Calculated properties

formula  system  theory  remark  E_B(In 3d5/2) (adsorbate-free surface E_vac = 0, calibrated to one experimental line) [eV]
bare InP (110) substrate  surface In atom (bonded to 3 P, and to O of the adsorbate; 0.2 Å below the adsorbate-free surface's top heavy atom) beside the adsorbed product of the step H2O → OH* + H* (H2O dissociates at a bond to H), θ = 0.68 nm⁻²  r2SCAN ΔSCF on r2SCAN+rVV10 geometries  its lab check passed, but had no case like this; its calibration, in a metal, may not carry over; the product may have lower forms  448.87
OH/H-terminated GaAs(110) (one OH on each top-layer Ga, one H on each top-layer As)  In atom (in C2H6In; bonded to 2 C, and to 2 O of the surface) of the adsorbed product of the step O-H* + InMe3 → O-InMe2* + CH4, θ = 0.74 nm⁻²  r2SCAN ΔSCF on r2SCAN+rVV10 geometries  its lab check passed, but had no case like this; the surface is metastable, as it has a lower form; its calibration, in a metal, may not carry over; the product may have lower forms  448.84
bare InAs (110) substrate  surface In atom (bonded to 3 As, and to N of the adsorbate; level with the adsorbate-free surface's top heavy atom) beside the adsorbed product of the step SiH3(NiPr2) → SiH3* + NiPr2*, θ = 0.64 nm⁻²  HSE06 ΔSCF on r2SCAN+rVV10 geometries  its lab check passed, but had no case like this; its calibration, in a metal, may not carry over; the product may have lower forms  448.74
adsorbate-free wurtzite-type ZnO(10-10)  In atom (in C2H6In; bonded to 2 C, and to 2 O of the surface) of the adsorbed product of the step InMe3 → InMe2* + Me*, θ = 0.75 nm⁻²  PBEsol ΔSCF on r2SCAN+rVV10 geometries  its lab check passed, but had no case like this; its calibration, in a metal, may not carry over; the product may have lower forms  449.88
bare bixbyite In2O3(111)  surface In atom (bonded to 5 O, and to Cl of the adsorbate; 1.3 Å below the adsorbate-free surface's top heavy atom) beside reacted TaCl5 (split into Cl4Ta (on In and O) and Cl (on In)), coverage 0.56 per nm²  HSE06 ΔSCF on r2SCAN+rVV10 geometries  its lab check passed, but had no case like this; its calibration, in a metal, may not carry over; other products may be lower  449.92